Cd5Se2Te3 (Cm), neutral Cd-on-Te antisite (site 3 of 3), 30-atom cell, from the pure elements | GGA-PBEsol | ΔE_f: 2.76 eV
In4GaP5 (No. 160) | GGA-PBE | bulk modulus B_0: 62 GPa
PbSiAs2 (No. 160), freestanding sheet, 1 layer | PBE+D3(BJ) | calculated smallest valence-to-conduction band gap at the same k-point: 0.301 eV
3R-WS2 (No. 160), freestanding sheet, 4 layers | PBE+D3(BJ) (remark: doubtful) | E_vac − E_CBM: 3.86 eV
Ga4AlP2As3 (R3m) | GGA-PBEsol | cell parameter a: 3.943 Å | unit-cell parameter c: 48.29 Å | ρ: 4.542 g/cm3 | average nearest-neighbor distance: 2.395 Å | shortest nearest-neighbor distance: 2.356 Å
Mg2ZnS3 (P-3m1) | HSE06@PBE | calculated energy gap: 2.66 eV
B2 YCu | DFT-LDA | D(E) averaged from about 0.4 eV below to about 0.4 eV above E_F: 0.722 states/eV per atom
Au5As (R32) | GGA-PBEsol | cell parameter a: 5.040 Å | unit-cell parameter c: 14.09 Å | ρ: 17.03 g/cm3 | average nearest-neighbor distance: 2.880 Å | average distance d_avg from As to the 12 nearest atoms: 2.899 Å
Cd2AsPSe6, freestanding sheet | WC (remark: doubtful) | E_vac − E_CBM: 4.62 eV
Cu3Zn(11-20) surface (No. 166), 3.8 Å film | GGA-PBE | vacuum work function: 4.08 eV
MgCd2Cl6 (P-31m) | r2SCAN+D3(BJ) | effective mass of electrons: 0.41 m_0
Cu | LDA (VWN) | D(E) averaged from about 0.4 eV below to about 0.4 eV above E_F: 0.281 states/eV per atom
Ge2SeS, freestanding sheet | DFT-LDA | ionization potential (IP): 4.49 eV
In2Al2BAs5 (Cm) | DFT-LDA | hole eff. mass (directional harmonic avg.): 0.115 m_0
CdZnS2 (No. 186) | GGA-PBE | atomic volume: 23.1 Å^3/atom
Ge2CO2 (No. 119) | DFT-LDA (remark: doubtful: differences from other cells or methods may come from unequal k-meshes, smearings or other settings) | effective mass of electrons: 0.26 m_0